Simulation summary

| Formula | Case | Functional | Remark | Result |
|---|---|---|---|---|
| gaseous AlCl(dmae) | name: chloro(2-dimethylaminoethoxo)aluminium | ωB97M-V//ωB97X-D3(BJ) | not checked against measurements | adiabatic electron affinity (EA_a) 1.21 eV |
| gaseous FeOF2 | name: difluorooxoiron | ωB97M-V//ωB97X-D3(BJ) | not checked against measurements; the double hybrid and the other functionals disagree | adiabatic electron affinity (EA_a) 3.83 eV |
| gaseous SiHEt2 | name: diethylhydridosilicon | CCSD(T)//ωB97X-D3(BJ) | - | adiabatic electron affinity (EA_a) 1.09 eV |
| gaseous Zr(NH2)2(NMe2)2 | name: diamidobis(dimethylamido)zirconium | B2GP-PLYP-D3(BJ)//ωB97X-D3(BJ) | not checked against measurements; more diffuse functions might bind the anion more; the ion is at best metastable | adiabatic electron affinity (EA_a) -0.58 eV; VDE of the anion 0.13 eV |